First-principles data

formula & case & theory & N(E) within ~0.4 eV of E$_{F}$ [states/eV per atom] \\
\hline
WC-type zirconium monotelluride & Ca$_{\mathrm{Zr}}$ defect, 1/18 substitution & DFT (PBEsol) & 0.424 \\